Computed values

Q: What does RPBE give for [1-210](10-11) STGB of hcp Hf (remark: not checked against measurements)?
A: The interfacial work of separation is 3.15 J/m2.

Task: estimate the RPBE result for the W-W contact between bcc (110) faces with interfacial O at 3.5 at/nm² (lower layer first, close-packed rows parallel) (remark: the same calculation in r2SCAN missed its lab check; an idealized interface; the parted faces rebuild).
Answer: work of separation for the easiest cleavage plane 4.43 J/m2

Q: What does DFT-PBEsol give for the fcc Ir(111)/B (3.5 atoms/nm²)/fcc Ir(111) interface (bottom layer named first, in-plane close-packed rows parallel, upper lead aligned with lower lead) (remark: the same calculation in r2SCAN missed its lab check; an idealized interface)?
A: The work of separation for the easiest cleavage plane is 5.12 J/m2.

Q: What does DFT-PBEsol give for the [001] symmetric tilt GB Σ25(430) of body-centred cubic Nb (remark: not checked against measurements; the work of separation may be too high; may not be converged; may depend on the cell's size)?
A: The interfacial work of separation is 4.09 J/m2.

Task: estimate the DFT-r2SCAN result for the (109)[010] STGB in C11b MoSi2 (remark: not checked against measurements).
Answer: interfacial work of separation 3.65 J/m2

Q: What does DFT-PBEsol give for the fcc Rh(111)/Si (12.4 atoms/nm²)/fcc Rh(111) interface (listed from the bottom up, close-packed rows parallel, the two leads twinned) (remark: the same calculation in r2SCAN missed its lab check; an idealized interface; a lower structure may exist)?
A: The work of separation for the easiest cleavage plane is 3.92 J/m2.

Q: What does RPBE give for the Si-terminated fluorite CoSi2(111) homojunction at an interfacial F coverage of 8.2 atoms nm⁻² (bottom layer named first, in-plane close-packed rows parallel, upper lead aligned with lower lead) (remark: the same calculation in r2SCAN missed its lab check; an idealized interface; a lower structure may exist)?
A: The work of separation for the easiest cleavage plane is 0.24 J/m2.

Task: estimate the RPBE result for the Σ13 (320)[001] symmetric tilt grain boundary in rock-salt ZrN (remark: not checked against measurements).
Answer: interfacial work of separation 1.65 J/m2

Q: What does RPBE give for the Σ27 (552)[1-10] symmetric tilt grain boundary in CsCl-type RhAl (remark: not checked against measurements)?
A: The interfacial work of separation is 2.33 J/m2.

Task: estimate the RPBE result for the Σ11 (332)[1-10] symmetric tilt grain boundary in L12 Al3Sc (remark: not checked against measurements; a lower structure may exist; may depend on the cell's size).
Answer: interfacial work of separation 1.68 J/m2

Task: estimate the DFT-PBEsol result for the (112) twin boundary in monoclinic HfO2 (remark: not checked against measurements; a lower structure may exist).
Answer: interfacial work of separation 2.07 J/m2

Task: estimate the DFT-PBEsol result for the (223)[1-10] symmetric tilt CSL boundary (Σ = 17) in B1-phase TiN (remark: not checked against measurements).
Answer: interfacial work of separation 4.08 J/m2

Q: What does DFT-PBEsol give for the Σ13 (31-40) twin boundary in WC-type WC (remark: not checked against measurements)?
A: The interfacial work of separation is 5.10 J/m2.

Task: estimate the DFT-PBEsol result for the Σ83 (119)[1-10] symmetric tilt grain boundary in fcc Ag (remark: not checked against measurements; a lower structure may exist; the cut leaves faces that lie above the crystal's plain ones; may depend on the cell's size).
Answer: interfacial work of separation 2.00 J/m2

Task: estimate the DFT-r2SCAN result for the Mo-Mo contact between bcc (110) faces with interfacial B at 3.6 at/nm² (lower layer first, close-packed rows parallel) (remark: this method missed its lab check; an idealized interface).
Answer: work of separation for the easiest cleavage plane 5.56 J/m2

Q: What does DFT-r2SCAN give for a (33-61) twin boundary in MoP with the WC structure (remark: not checked against measurements)?
A: The interfacial work of separation is 3.09 J/m2.

Q: What does DFT-r2SCAN give for the Σ37 (610)[001] symmetric tilt grain boundary in rock-salt MgO (remark: not checked against measurements)?
A: The interfacial work of separation is 1.05 J/m2.

Task: estimate the DFT-r2SCAN result for an asymmetric Σ3 (774)//(558) tilt boundary about [1-10] in BCC Ta (remark: not checked against measurements; may depend on the cell's size).
Answer: interfacial work of separation 4.58 J/m2

Task: estimate the RPBE result for the Σ7 (0001) twist grain boundary in hcp Re (remark: not checked against measurements; the work of separation may be too high; may not be converged).
Answer: interfacial work of separation 4.04 J/m2

Task: estimate the RPBE result for the Σ17(223)[1-10] STGB in fcc Al (remark: not checked against measurements).
Answer: interfacial work of separation 1.26 J/m2

Task: estimate the DFT-r2SCAN result for the Σ3 (110)/(114)[1-10] asymmetric tilt grain boundary in diamond-cubic C (remark: not checked against measurements; may depend on the cell's size).
Answer: interfacial work of separation 8.26 J/m2

Task: estimate the DFT-PBEsol result for the Σ19 (116)[1-10] STGB in fcc Cu (remark: not checked against measurements; a lower structure may exist; the work of separation may be too high; may not be converged; the cut leaves faces that lie above the crystal's plain ones; may depend on the cell's size).
Answer: interfacial work of separation 3.25 J/m2

Q: What does DFT-r2SCAN give for the interface formed by two C54-structured TiSi2 (001) surfaces separated by a layer of oxygen (6.8 atoms/nm²) (stack reads bottom to top, no relative rotation of close-packed rows, lattice constants a < b < c) (remark: this method missed its lab check; an idealized interface; the parted faces rebuild; a lower structure may exist)?
A: The work of separation for the easiest cleavage plane is 1.53 J/m2.

Q: What does DFT-HSE06 give for the Σ3 (112)[1-10] symmetric tilt grain boundary in diamond-cubic Ge (remark: not checked against measurements)?
A: The interfacial work of separation is 1.98 J/m2.

Task: estimate the RPBE result for the Σ21 (541)[-111] symmetric tilt grain boundary in fcc Au (remark: not checked against measurements; may depend on the cell's size).
Answer: interfacial work of separation 1.00 J/m2

Task: estimate the RPBE result for the (11-27)[1-100] symmetric tilt grain boundary in hcp Ti (remark: not checked against measurements; a lower structure may exist; the work of separation may be too high; may not be converged; the cut leaves faces that lie above the crystal's plain ones; may depend on the cell's size; the boundary is a wide layer).
Answer: interfacial work of separation 3.20 J/m2

Task: estimate the DFT-HSE06 result for the (-301) twin boundary in β-Ga2O3 (remark: not checked against measurements).
Answer: interfacial work of separation 1.17 J/m2

Q: What does DFT-r2SCAN give for the Σ31 (7-32)[11-2] symmetric tilt grain boundary in CsCl-type RuAl (remark: not checked against measurements)?
A: The interfacial work of separation is 3.67 J/m2.

Task: estimate the DFT-PBEsol result for the (10-16)[1-210] symmetric tilt grain boundary in hcp Os (remark: not checked against measurements).
Answer: interfacial work of separation 5.56 J/m2

Task: estimate the DFT-r2SCAN result for the B20 CoSi(001) homojunction at an interfacial O coverage of 15.6 atoms nm⁻² (lower layer first, close-packed rows parallel) (remark: this method missed its lab check; an idealized interface; the parted faces rebuild; a lower structure may exist).
Answer: work of separation for the easiest cleavage plane 1.12 J/m2

Q: What does DFT-PBEsol give for the C40 NbSi2(0001) homojunction at an interfacial O coverage of 6.7 atoms nm⁻² (lower layer first, close-packed rows parallel) (remark: the same calculation in r2SCAN missed its lab check; an idealized interface; the parted faces rebuild)?
A: The work of separation for the easiest cleavage plane is 2.49 J/m2.

Task: estimate the DFT-PBEsol result for the Σ5 (430)/(100)[001] asymmetric tilt grain boundary in CsCl-type IrAl (remark: not checked against measurements).
Answer: interfacial work of separation 3.67 J/m2